First-principles data

compound	space group	case	experiment	functional	result
CaZr₂TeO₈	Cmmm	-3% (001) biaxial strain	-	AM05	calculated E_g^dir 2.980 eV
NaLuRuH₆	F-43m	-	-	DFT-HSE06	calculated E_g^dir 4.092 eV
LiCuInAlTe₄	I-4	-	-	DFT-HSE06	calculated E_g^dir 2.095 eV
PbTe (lead telluride)	P6₃/mmc	ε_biax = +2.4% in the (11-20) plane, all other strains zero	unstrained PbTe (rocksalt, Fm-3m): smallest direct gap 0.32 eV (300 K, direct)	LC-ωPBE+SOC	calculated E_g^dir 3.352 eV; E_strain 13.05 meV atom⁻¹; average in-plane normal stress (+ tensile, − compressive) 2.441 GPa
ordered Hf₀.₅Zr₀.₅O₂	Pc	+0.5% (001) biaxial strain	-	MN15-L	calculated E_g^dir 4.980 eV
MgS₂	Pa-3	+1% (001) biaxial strain	-	evGW@r2SCAN	calculated E_g^dir 4.849 eV
Y₂SiMoO₈	I-4	-	-	DFT-HSE06	calculated E_g^dir 4.000 eV
Cs₂AgAs	Cmcm	+4.5% (001) biaxial strain	-	HISS+SOC	calculated E_g^dir 1.801 eV